Simulation summary

Q: What does r2SCAN meta-GGA give for Ba3Sn4Ge2 (P-3m1)?
A: The Young's modulus E is 61 GPa.